Calculated properties

crystal  symmetry  case  method  result
YSi3O  P-3m1  -  r2SCAN meta-GGA  density 3.43 g/cm³; energy above competing phases 43 meV/atom; cohesive energy 5.57 eV/atom
C54 TiGe₂  Fddd, no. 70  -  DFT (PBEsol)  net magnetic moment 0.0 μB per atom
cubic Ag₃Li  Pm-3m, no. 221  compare: elements  DFT (PBEsol)  band gap in PBEsol 0.00 eV
InNb6N3  P63/mmc  -  r2SCAN meta-GGA  formation energy -0.8 eV per atom
hexagonal Al₅GeO₂N₅  P6₃mc, no. 186  -  r2SCAN meta-GGA  formation energy -1.7 eV per atom
InSb3O6  P21/c  (010) surface  r²SCAN+rVV10  surface energy 0.6 J/m²
Li6Mg3CrGe2O12  P1  -  r²SCAN+U  volume 11 Å³ per atom
β-TaON  P21/c  (11-1) surface  r2SCAN meta-GGA  ionization potential 6.5 eV